Formula, Space group, Case, Method, Remark, Result
amorphous 3:2:1 indium-gallium-zinc oxide, -, "Ga atom (neighbours O at 1.82, 1.83 and 1.90 Å; H at 1.57 Å; nearest metal In at 3.19 Å; 1.57 Å from the defect) at an O vacancy holding one H (charge -1; as H on metal; the missing O was bonded to 1 In and 2 Ga; nearest metals Ga at 1.8 Å, In at 2.4 Å, Ga at 2.8 Å, In at 3.4 Å and Ga at 3.5 Å)", r2SCAN meta-GGA, "not checked against measurements; a learned potential made the glass; it may ionize in a larger cell; metals trap two of the electrons, and in HSE06 such forms are almost never as stable as charge +1; without the cell's charged background, about 0.2 eV higher per unit of positive charge; with the core hole its sign may differ", "Ga 1s binding energy shift in the initial-state approximation, relative to the Ga mean in the pristine film -0.16 eV; ΔEB(Ga 1s, initial state) with respect to the same site in the defect-free cell 0.08 eV"
"breakup of surface-bound SiH2Br2 into an adsorbed SiH2Br fragment and one bromine adatom on the scandium/silicon-terminated (010) face of ScSi (c the shortest axis, b the longest)", -, -, harmonic transition-state theory on r2SCAN+rVV10//rev-vdW-DF2, the same calculation in rev-vdW-DF2 missed its lab check on barriers; an adsorbate has partly split; it probably has a faster way to split; no saddle was found on the path, lg(k_fwd/s⁻¹) at 200 °C 13.0; lg(k_fwd/s⁻¹) at 300 °C 13.1; lg(k_fwd/s⁻¹) at 400 °C 13.1
dimerized Si(100) (2×1) with a single H chemisorbed on every dimer atom, -, "one impact of a neutral 50 eV Ar atom, impact at θi = 55°, aimed 1.74 Å off H lying 1.4 Å above the top and 0.54 Å off H lying 1.4 Å above the top, slab held at 0 K, depths counted downward from the highest host atom, negative above it", r2SCAN molecular dynamics, "one trajectory, not a mean", ΔPE at 0.8 fs 0.00 eV; ΔPE at 5 fs 0.06 eV; ΔPE at 9.2 fs 0.31 eV; ΔPE at 13.4 fs 0.71 eV; ΔPE at 17.6 fs 0.78 eV; ΔPE at 21.9 fs 0.77 eV
amorphous In-Ga-Zn oxide (In:Ga:Zn = 2:3:1), -, "In atom (bonded to 6 O; 3.48 Å from the defect) at interstitial H (charge -1; as a hydroxyl; nearest metals Ga at 2.6 Å, Ga at 2.6 Å, Ga at 2.8 Å, Ga at 3.4 Å and Zn at 3.4 Å)", r2SCAN meta-GGA, "not checked against measurements; a learned potential made the glass; it may ionize in a larger cell; metals trap two of the electrons, and in HSE06 such forms are almost never as stable as charge +1; without the cell's charged background, about 0.2 eV higher per unit of positive charge; with the core hole its sign may differ", "In 1s binding energy shift in the initial-state approximation, relative to the In mean in the pristine film -0.24 eV; ΔEB(In 1s, initial state) with respect to the same site in the defect-free cell 0.00 eV"
a-SiO2 terminated by OH at an areal density of 4.1 nm⁻², -, "band of the Si-O stretch of O bonded to Hf and Si (mixed with the bend of OH bonded to Si; 2 modes per cell) at the reacting site before the step O-H* + O-Hf(NEtMe)3* → (O)2Hf(NEtMe)2* + HNEtMe (earlier: Hf(NEtMe)4 binds at O-H and loses NEtMe as HNEtMe), in-plane cell area of 1.5 nm²", r2SCAN+rVV10, "such values missed their lab check in r2SCAN+rVV10; one small patch, and a learned potential made the glass", intensity-weighted band center in the harmonic approximation 984 cm⁻¹; harmonic wavenumber after deuteration (H → D) 895 cm⁻¹
HfZrO4, Pc, "complex formed by the H interstitial and Ga at the Hf position, ordered alloy, lowest-energy configuration for each charge state", DD-r2SCAN, not checked against measurements, "relaxation volume in charge state 0 0.8 Å^3; rate of change of formation energy with (001) in-plane biaxial tensile strain at charge 0 9 meV/%; slope of defect formation energy vs. axial tensile strain, uniaxial stress in the [100] direction, q = 0 -57 meV/%"
beta-Ga2O3, -, "complex formed by Li at the Ga position and Hf at the Ga position, ground-state configuration in each charge state", DD-r2SCAN, not checked against measurements, "defect relaxation volume in charge state -1 at EF = E_VBM 10.4 Å^3; V_rel (q = -1, EF = CBM) 3.2 Å^3; sensitivity of the defect formation energy to biaxial tensile strain in the (001) plane, charge state -1, electron chemical potential at the VBM -163 meV/%; strain coefficient of the formation energy for uniaxial stress along [100], tension positive, charge state q = -1, EF = VBM -42 meV/%"
metal-ferroelectric-metal stack of (111)-oriented Pca2_1 Hf0.5Zr0.5O2 and Pt(111) electrodes at zero bias, -, "6 cation planes thick, ordered alloy, fcc Pt strained to fit the film, abrupt single-domain model, polarization counted from cubic fluorite, with Al in place of all the outermost cations and 1/2 O removed for each outermost cation at its top interface, polarized toward the top interface", HSE06 band edges on the r2SCAN+rVV10 line-up, this method missed its lab check; an electrode reconstructed, electron barrier height for polarization directed away from the interface 2.86 eV; electron barrier height for polarization directed toward the interface 3.32 eV; hole barrier height for polarization directed away from the interface 2.90 eV; hole SBH at the interface on the head side of the polarization vector 2.44 eV
gaseous GaCl2(NiPr2), -, name: dichloro(diisopropylamido)gallium, PBE0-D3(BJ)//ωB97X-D3(BJ), not checked against measurements, adiabatic electron affinity (EA_a) 1.16 eV; vertical detachment energy of the anion 2.26 eV
the gas-phase dissociative electron attachment e⁻ + Pt(NH2)(acac) → Pt(acac) + NH2⁻, -, acac: acetylacetonato, PBE0-D3(BJ)//ωB97X-D3(BJ), not checked against measurements, thermodynamic energy threshold E_thr at 0 K 3.06 eV
amorphous In-Zn oxide (In:Zn = 1:3), -, "Zn atom (bonded to 4 O; 3.73 Å from the defect) at interstitial H (charge -1; as H on metal; nearest metals Zn at 1.6 Å, Zn at 1.7 Å, In at 3.0 Å, Zn at 3.0 Å and In at 3.1 Å)", r2SCAN meta-GGA, "not checked against measurements; a learned potential made the glass; the structure isn't a minimum in HSE06; usually not the lowest form at this charge; without the cell's charged background, about 0.2 eV higher per unit of positive charge; with the core hole its sign may differ", "Zn 1s binding energy shift in the initial-state approximation, relative to the Zn mean in the pristine film 0.07 eV; ΔEB(Zn 1s, initial state) with respect to the same site in the defect-free cell -0.11 eV"
amorphous Ga-Zn-O with Ga:Zn = 2:1, -, "O atom (bonded to 3 Ga; 2.43 Å from the defect) at an O vacancy holding two H (charge 0; as two H on metals; the missing O was bonded to 2 Ga and 1 Zn; nearest metals Ga at 1.7 Å, Zn at 1.8 Å, Ga at 2.1 Å, Ga at 3.0 Å and Ga at 3.3 Å)", HSE06 on r2SCAN geometries, such values missed their lab check; a learned potential made the glass, electric quadrupole coupling constant C_Q of the O-17 nucleus -3.18 MHz
bixbyite Y2O3, -, "P interstitial, in the energetically most favorable arrangement on its migration route", DFT (PBEsol), a rival form or path lies close; not checked against measurements, "lowest principal elastic dipole moment at charge -1 and EF = Ev (positive sign: defect expands the lattice) 3.2 eV; intermediate principal double-force moment of the defect (elastic dipole, positive = expansive), charge -1, Fermi level at the top of the valence band 12.8 eV; largest principal value of the elastic dipole tensor in charge state -1 with the Fermi level at the VBM (positive for lattice expansion) 28.0 eV"
near-interface Si dangling bond with three Si back-bonds at HfSiO4/Si(001), -, "0.6 Å into the Si from interface 1, the upper (001) face of Si against HfSiO4, total charge 0, reaction: Si• + H2S → Si-SH + H", HISS, "one path at one site in one model; the released atom ends up bonded, not free; an end point may not be fully relaxed; the path dips below its start; not checked against measurements", EIS relative to neutral DB + H2S(g) 0.55 eV
glassy SrTiO3, -, "reaction Ti-O + H2 → Ti-H + H-O of one molecule with one Ti-O bond, mean from a sample of 3 typical bonds", PBE0-D3(BJ) on r2SCAN+rVV10 geometries, the same calculation in r2SCAN+rVV10 missed its lab check on reaction energies; a learned potential made the glass; the search is unsure in glasses with a metal; reducing the cations instead may be far more favourable; at some sites the attacked bond doesn't fully break, E(product) − E(empty glass) − E(free molecule) 0.96 eV
amorphous In-Ga-Zn oxide (In:Ga:Zn = 5:1:6), -, "In atom (bonded to 3 O; to 4 O without the defect; 1.88 Å from the defect) at an O vacancy holding one H (charge -1; as H on metal; the missing O was bonded to 2 In and 2 Zn; nearest metals Zn at 1.8 Å, In at 1.9 Å, In at 1.9 Å, Zn at 2.5 Å and Zn at 3.1 Å)", HSE06 on r2SCAN geometries, "such values missed their lab check, which had only other elements; a learned potential made the glass; the structure isn't a minimum in HSE06; metals trap two of the electrons, and in HSE06 such forms are almost never as stable as charge +1; the sign means little, as η is near 1", indium-115 quadrupolar coupling C_Q -64 MHz
NiSi, Pnma, "C-N pair (C off-centre on a vacant Ni site and N off-centre on a vacant Ni site), MnP-type structure, 96-site supercell", r2SCAN meta-GGA, "the two sharing one site, which wasn't tried, may be lower", C–N distance in the lowest-energy configuration found 2.80 angstrom
a Ga dangling bond (backed by three N) near the interface of SiO2 on the polar faces of GaN, -, "0.7 Å into the GaN from interface 1, the Ga face, (0001), of GaN against SiO2, total charge 0, reaction: among the atoms of Ga-H + HF, a step that breaks Ga-O and F-H and forms Ga-F and H-H", RPBE, one path at one site in one model; the H2 is bound to the site; an end point may not be fully relaxed; the path dips below its end; not checked against measurements, reaction energy ΔEr (EFS − EIS) -0.50 eV
Si vacancy with added 3 H near the interface of pseudomorphic Si0.75Ge0.25 on Si(001), -, 3.4 angstroms inside the silicon from interface 1, HSE06 hybrid DFT, one site in one model; a nearby site is lower; a lower state of another sort isn't counted; not checked against measurements, passivation energy ΔE_pass w.r.t. molecular H2 at EF − E_VBM = Eg/2 in Si0.75Ge0.25 (< 0 if exothermic) -2.31 eV
"1T-PtSe2 (monolayer, free-standing), defect: Y adatom", -, -, r2SCAN+rVV10 + spin-orbit coupling, such values missed their lab check, transition level ε(2+/+) measured from the VBM -0.61 eV; transition level ε(2+/+) measured down from the CBM 2.00 eV; ε(+2/+1) vs. vacuum -6.36 eV
cation-codoped polar orthorhombic HfO2 containing Sc (6.25% of cation sites) and Mo (3.12% of cation sites), -, "σ = 0, Hf29Sc2MoO64 SQS (one configuration), homogeneous P reversal through P4_2/nmc", r2SCAN+rVV10, -, average volume per cation in the transition-state structure 33.17 Å^3; theoretical Eg (at the transition state) 2.47 eV
isolated Co adatom at the B-type step (triangular microfacet) on Ag(111), -, -, transition-state theory on RPBE with r2SCAN+rVV10's prefactor, "the same calculation in r2SCAN+rVV10 missed its lab check on barriers; the prefactor is assumed, and may be tenfold off; only a scale, as the barrier is under 3 kT", frequency per pathway of exchange descent at the step edge at 25 °C 1.6e+11 s⁻¹; frequency per pathway of exchange descent at the step edge at 100 °C 2.7e+11 s⁻¹; frequency per pathway of exchange descent at the step edge at 250 °C 4.9e+11 s⁻¹; frequency per pathway of exchange descent at the step edge at 400 °C 6.8e+11 s⁻¹
Ni₁ on H-passivated diamond(111) (one H per top C atom), -, -, r2SCAN+rVV10, this method missed its lab check on metal adatoms; it has partly or wholly broken a bond of the surface, adsorption energy relative to the free atom (negative = bound) -0.914 eV
Pt, Fm-3m, "I interstitial, in equilibrium with I2 at 1 bar, compound phases excluded", r2SCAN+rVV10 on rescaled r2SCAN geometries, "not checked against measurements; run without spin, though r2SCAN would give the crystal moments; the small cell strains the interstitial, raising its energy", log10 of the iodine solubility (atoms per host atom) at 100 °C -105.8; log10 of the iodine solubility (atoms per host atom) at 400 °C -60.6; log10 of the iodine solubility (atoms per host atom) at 800 °C -39.5